Calculated properties

## tetragonal SrPdAl (space group P4/nmm)
DFT-r2SCAN results
reflectance (450 nm): 51 %
reflectance (550 nm): 71 %
reflectance (633 nm): 74 %
reflectance (650 nm): 73 %

## cubic EuC<sub>10</sub> (space group Im-3)
DFT-r2SCAN results
reflectance (450 nm): 38 %
reflectance (550 nm): 45 %
reflectance (633 nm): 48 %
reflectance (650 nm): 49 %

## hexagonal ZrNb<sub>2</sub> (space group P6<sub>3</sub>/mmc)
DFT-r2SCAN results
reflectance (450 nm): 63 %
reflectance (550 nm): 63 %
reflectance (633 nm): 62 %
reflectance (650 nm): 63 %

## orthorhombic TaNb<sub>6</sub>Ir (space group Cmmm)
DFT-r2SCAN results
reflectance (450 nm): 58 %
reflectance (550 nm): 66 %
reflectance (633 nm): 66 %
reflectance (650 nm): 67 %

## tetragonal BaPdZnSi<sub>2</sub> (space group I-4m2)
DFT-r2SCAN results
reflectance (450 nm): 48 %
reflectance (550 nm): 40 %
reflectance (633 nm): 44 %
reflectance (650 nm): 44 %

## orthorhombic BaPtBi (space group Imma)
r2SCAN+rVV10 results
reflectance (450 nm): 44 %
reflectance (550 nm): 45 %
reflectance (633 nm): 45 %
reflectance (650 nm): 44 %

## tetragonal La<sub>2</sub>NiIn<sub>10</sub> (space group I4/mmm)
DFT-r2SCAN results
reflectance (450 nm): 65 %
reflectance (550 nm): 59 %
reflectance (633 nm): 63 %
reflectance (650 nm): 64 %

## orthorhombic Ca<sub>3</sub>Zn<sub>2</sub>In (space group Cmmm)
DFT-r2SCAN results
reflectance (450 nm): 58 %
reflectance (550 nm): 55 %
reflectance (633 nm): 53 %
reflectance (650 nm): 54 %